{"compound": "MgNi4Ag", "space_group": "F-43m", "method": "DFT (r2SCAN)", "plasma frequency [eV]": 4.46, "Fermi velocity v_F (rms) [×10⁵ m/s]": 4.11, "ρλ [×10⁻¹⁶ Ω m²]": 11.0, "charge-current spin polarization P_j [%]": 13}
{"compound": "LiCr2AsO6", "space_group": "R3", "method": "r2SCAN+U", "minimum arsenic–oxygen bond distance d_min [Å]": 1.81, "minimum lithium–oxygen bond distance d_min [Å]": 1.93, "minimum chromium–oxygen bond distance d_min [Å]": 1.96}
{"compound": "CaTi2SnO6", "space_group": "Amm2", "method": "DFT (r2SCAN)", "electron m* (∥ a) [m_e]": 0.99, "electron effective mass along b [m_e]": 1.1, "electron effective mass along c [m_e]": 30}
{"compound": "C12H10BrCuN6", "space_group": "P-1, no. 2", "method": "r2SCAN+rVV10", "incompressibility [GPa]": 18}
{"compound": "calcium gold phosphide (Ca6Au2P)", "space_group": "P2_1/c, no. 14", "method": "DFT (r2SCAN)", "zz component of the P electric-field-gradient tensor in its principal axis system [×10²¹ V/m²]": 0.55, "electric field gradient asymmetry η at the phosphorus nucleus": 0.50}
{"compound": "Ag4InGa intermetallic", "space_group": "Cmcm, no. 63", "method": "DFT (r2SCAN)", "bare intraband plasma frequency ħω_p [eV]": 6.05, "lowest bare plasma energy over all polarisations [eV]": 5.36, "lowest plasmon frequency [eV]": 9.63, "plasmonic FOM (−Re ε/Im ε) at 633 nm": 0.74, "total solar absorptance of an opaque surface [%]": 25, "visible transmittance T_vis at a film thickness of 10 nm [%]": 17}
{"compound": "praseodymium molybdenum oxide (Pr3MoO7)", "space_group": "P2_12_12_1, no. 19", "method": "r2SCAN+U", "maximum sphere-projected spin moment m_s without 4f moments [Bohr magnetons]": 0.49, "average spin splitting in the highest 1 eV of occupied states [eV]": 0.002, "avg. spin splitting (CBM to CBM + 1 eV) [eV]": 0.005, "energy of the most stable non-altermagnetic spin configuration with respect to the most stable altermagnetic one [meV per magnetic atom]": 0.3}
{"compound": "Fr3Rb2Br5", "space_group": "C2/m", "method": "hybrid DFT (HSE06)", "calculated direct gap E_g^dir [eV]": 5.17, "calculated E_g^SOC [eV]": 4.93, "calculated direct band gap with SOC [eV]": 4.96}
{"compound": "rubidium tin phosphide (RbSnP)", "space_group": "P6_3mc, no. 186", "method": "r2SCAN+rVV10", "formation enthalpy [eV per atom]": -0.45}
{"compound": "barium gallium germanide (Ba5Ga5Ge)", "space_group": "P-6m2, no. 187", "method": "DFT (r2SCAN)", "bare intraband plasma frequency ħω_p [eV]": 2.45, "lowest bare plasma energy over all polarisations [eV]": 2.18, "lowest plasmon frequency [eV]": 9.88, "total solar absorptance of an opaque surface [%]": 50, "visible transmittance T_vis at a film thickness of 10 nm [%]": 25, "spectral width of the hyperbolic regime [eV]": 0.00}
{"compound": "K4SnSb2F14", "space_group": "P-1, no. 2", "method": "DFT (r2SCAN)", "conduction-band effective mass [m_e]": 1.70}
{"compound": "Tb4SiBr6", "space_group": "Pbam, no. 55", "method": "r2SCAN+rVV10", "second-order elastic constant C11 [GPa]": 25.4, "second-order elastic constant C12 [GPa]": 19.8, "second-order elastic constant C13 [GPa]": 9.2, "second-order elastic constant C22 [GPa]": 29.8, "second-order elastic constant C23 [GPa]": 9.9, "second-order elastic constant C33 [GPa]": 59.3}
{"compound": "gadolinium copper oxide (GdCuO3)", "space_group": "R-3c, no. 167", "method": "DFT (r2SCAN)", "m_e* in the ab plane [m_e]": 1.9, "electron effective mass along c [m_e]": 1.1}
{"compound": "Pb3Bi2Te2Se4", "space_group": "R-3m, no. 166", "method": "r2SCAN+rVV10", "shear modulus [GPa]": 22.3, "Young modulus [GPa]": 55.9, "Poisson's ratio σ": 0.25, "ρ [g/cm³]": 7.89, "bulk modulus [GPa]": 36.5, "elastic anisotropy (universal index)": 1.4}
{"compound": "HfRuPtCu", "space_group": "Pmmm", "method": "DFT (r2SCAN)", "optical reflectivity R at 450 nm [%]": 56, "optical reflectivity R at 550 nm [%]": 56, "optical reflectivity R at 633 nm [%]": 54, "optical reflectivity R at 650 nm [%]": 53}
{"compound": "zirconium titanium telluride (ZrTi2Te6)", "space_group": "P-31m, no. 162", "method": "r2SCAN+rVV10", "incompressibility [GPa]": 30}